Manganese on the titanium site (site 1 of 3) in tetragonal Ti3HfC2N2 (P4mm, #99) (1 in 12) was studied in PBEsol, where its substitution energy E_sub equals 3.67 eV. Within WC, the (10-11) surface of Au3Ag2In3 (P63/mcm) (11.0 Å film) is found to have a near-Fermi-level density of states (DOS, window half-width ≈ 0.2 eV) of 0.333 states/eV per atom.